Simulation summary

At the Boltzmann equation in PET-MAD, on a structure that the potential relaxed and DFT didn't level, ZnGe7As2 in I-4m2 (temperature: 300) (remark: without scattering by electrons) shows a phononic thermal conductivity κph parallel to the crystallographic b axis at 300 K from the BTE with a machine learning potential (MLP) of 30.36 W/(m K) and a c-axis phonon thermal conductivity κph at T = 300 K (Boltzmann transport equation, MLFF) of 20.38 W/(m K).
According to r2SCAN, LiTi3C2O2 in R-3m has a total magnetic moment per atom of 0.00 μ_B/atom.
According to r2SCAN, Zr2MgN3 in I41/amd, tetragonal has a total magnetic moment per atom of 0.00 μ_B/atom.
According to r2SCAN, NdYO4 in Cm, monoclinic (remark: 4f moments left out) has a total magnetic moment per atom of 0.00 μ_B/atom.